First-principles data

formula & symmetry & system & theory & remark & result \\
\hline
La4Ni6Au2SiGe7 & I-42m & biaxial ε∥ = +2%, (001) plane & DFT-PBEsol & doubtful & E_strain 6.623 meV/atom \\
NbW3Mo & Fmm2 & [010] axis strained uniaxially by +1% & DFT-r2SCAN & doubtful & E_strain 1.430 meV/atom \\
SrFe2Se4 & I4/m & biaxial ε∥ = +1.6%, (001) plane & SevenNet-0 (machine-learned potential) & - & E_strain 1.802 meV/atom; mean in-plane stress σ∥ (positive = tensile) 0.721 GPa \\
B4SbAsP2 & Pm & [010], [001] shear strain component = +1.5% & DFT-PBEsol & - & E_strain 0.953 meV/atom; σ_shear 1.534 GPa \\
C5H6N2O4 & P-1 & biaxial ε∥ = +2%, (010) plane & r2SCAN+D3(BJ) & - & E_strain 0.379 meV/atom; mean in-plane stress σ∥ (positive = tensile) 0.364 GPa \\
laitakarite (Bi4Se3) & R-3m & +2.4% uniaxial strain along [11-20] & vdW-DF3-opt2 & - & E_strain 2.248 meV/atom; applied uniaxial stress (σ > 0 for tension) 1.070 GPa \\
Au3InBi & P3m1 & +3% biaxial (0001) strain at constant perpendicular cell length & DFT-PBEsol & doubtful & E_strain 22.71 meV/atom \\
CSi5 & R32 & biaxial ε∥ = +1%, (0001) plane & DFT-PBEsol & - & E_strain 2.777 meV/atom; mean in-plane stress σ∥ (positive = tensile) 2.762 GPa \\
Rb2MnFeC6N6 & Fm-3m & [111] axis strained uniaxially by +1% & PET-OMat-S (machine-learned potential) & - & E_strain 0.047 meV/atom; applied uniaxial stress (σ > 0 for tension) 0.158 GPa \\
TiPd2 & I4/mmm & [100] axis strained uniaxially by -3% & MEAM (force field) & - & E_strain 2.089 meV/atom; applied uniaxial stress (σ > 0 for tension) -0.917 GPa \\
antiperovskite Ca3SnO & Pm-3m & -0.75% uniaxial strain along [111] & DFT-r2SCAN & - & E_strain 0.586 meV/atom; applied uniaxial stress (σ > 0 for tension) -0.971 GPa \\
Pd2TeSeO6 & Cm & [010] axis strained uniaxially by +1% & rVV10 & - & E_strain 0.481 meV/atom; applied uniaxial stress (σ > 0 for tension) 1.009 GPa \\
Bi2S3 & Pccn & biaxial ε∥ = +1.6%, (001) plane & DFT-r2SCAN & - & E_strain 1.719 meV/atom; mean in-plane stress σ∥ (positive = tensile) 0.613 GPa \\
Y2Ga4ScAlN8 & Amm2 & -2% uniaxial strain along [001] & PET-OMAD-S (machine-learned potential) & - & E_strain 1.263 meV/atom; applied uniaxial stress (σ > 0 for tension) -1.403 GPa \\
BaAl2ZrO6 & P2_1/c & +2.4% biaxial (001) strain at constant perpendicular cell length & rigid-ion Morse (force field) & - & E_strain 13.79 meV/atom; mean in-plane stress σ∥ (positive = tensile) 6.640 GPa \\
AuSbO2 & R-3m & biaxial ε∥ = -2%, (0001) plane & DFT-r2SCAN & - & E_strain 5.007 meV/atom; mean in-plane stress σ∥ (positive = tensile) -2.179 GPa \\
LaSc3O6 & Imm2 & biaxial ε∥ = -1%, (010) plane & SevenNet-0+D3(BJ) (machine-learned potential) & - & E_strain 2.509 meV/atom; mean in-plane stress σ∥ (positive = tensile) -3.224 GPa \\
ordered GaP0.6As0.4 & C2 & [010], [001] shear strain component = +3.38% & DFT-PBEsol & - & E_strain 4.716 meV/atom; σ_shear 2.119 GPa \\
Cs4Tl4Te4SeS & P-1 & biaxial ε∥ = -2.25%, (001) plane & GAM & - & E_strain 2.935 meV/atom; mean in-plane stress σ∥ (positive = tensile) -0.419 GPa \\
Ti3Cu2In3 & P-62m & +0.8% biaxial strain in the (0001) plane & SevenNet-l3i5 (machine-learned potential) & - & E_strain 0.800 meV/atom; mean in-plane stress σ∥ (positive = tensile) 0.896 GPa \\
ZrSnSe2S2 & P-4 & +2.4% biaxial (110) strain at constant perpendicular cell length & DFT-r2SCAN & - & E_strain 3.404 meV/atom; mean in-plane stress σ∥ (positive = tensile) 0.761 GPa \\
SiSe2 & P-3m1 & +2.25% biaxial strain in the (0001) plane, other dimensions held & r2SCAN+rVV10 & - & E_strain 13.07 meV/atom; mean in-plane stress σ∥ (positive = tensile) 4.184 GPa \\
AgCu2Al & Pm & +2.4% uniaxial strain along [010] & PET-OMAD-S (machine-learned potential) & - & E_strain 1.232 meV/atom; applied uniaxial stress (σ > 0 for tension) 1.151 GPa \\
In5GaAs2Sb4 & Cm & +0.5% biaxial strain in the (010) plane & DFT-PBEsol & - & E_strain 0.424 meV/atom; mean in-plane stress σ∥ (positive = tensile) 0.458 GPa \\